We ran r2SCAN on r2SCAN+rVV10 geometries on a surface Cu atom (bonded to 9 Cu, and to N of the adsorbate; 0.1 Å above the adsorbate-free surface's top heavy atom) beside intact adsorbed SiH2(NMe2)2 on clean Cu(111) surface (adsorbed at a surface density of 1.14 × 10¹⁴ per cm²) and found that its Bader charge of Cu (ground state) is 0.13 e and its Bader charge of Cu (with the core hole, counting its charge) is 0.63 e. When gaseous InF3(CO) (name: carbonyltrifluoroindium) is calculated with G0W0@ωB97X-D3(BJ)//ωB97X-D3(BJ) (remark: not checked against measurements), the binding energy of occupied level 8 (counted from the highest, with levels of like energy grouped) is 26.3 eV, the binding energy of occupied level 9 (counted from the highest, with levels of like energy grouped) is 35.3 eV and the binding energy of occupied level 10 (counted from the highest, with levels of like energy grouped) is 37.9 eV. We ran r2SCAN molecular dynamics on one impact of a neutral 25 eV He atom on clean W(100) surface (normally incident, aimed 1.63 Å from a top-layer W atom and 1.06 Å from one 1.5 Å deep, substrate temperature 0 K, depths relative to the highest substrate atom, negative above it) (remark: one trajectory, not a mean) and found that its gain in potential energy (at 0.4 fs) is 0.04 eV, its gain in potential energy (at 2.3 fs) is 0.16 eV, its gain in potential energy (at 4.1 fs) is 0.46 eV, its gain in potential energy (at 6 fs) is 1.17 eV, its gain in potential energy (at 8 fs) is 2.72 eV and its gain in potential energy (at 10 fs) is 4.70 eV. We ran binary-encounter-Bethe (BEB) theory on G0W0 levels//ωB97X-D3(BJ) on gaseous BEt2Cl (name: chlorodiethylborane) (remark: not checked against measurements) and found that its electron energy at the peak of the ionization cross section is 71 eV.